DFT results

Within RPBE, Ge diffusion along the symmetric tilt grain boundary of hcp Ru with boundary plane (11-21) and tilt axis [1-100] (remark: the same calculation in r2SCAN missed its lab check) is found to have a substitutional germanium energy relative to the most stable germanium state there of 0.00 eV and an energy of the Ge–vacancy complex on Ru sites above the most stable Ge configuration there of 1.51 eV. Ge diffusion along the coincidence interface of Ru(0001) with Ti-terminated TiN(111) (16:13 coincidence cell, rotation angle 13.9°, TiN strained by 0.3% and 0.3%) was studied in RPBE (remark: the same calculation in r2SCAN missed its lab check; an idealized interface), where its substitutional germanium energy relative to the most stable germanium state there equals 0.00 eV and its energy of the Ge–vacancy complex on Ru sites above the most stable Ge configuration there equals 1.26 eV.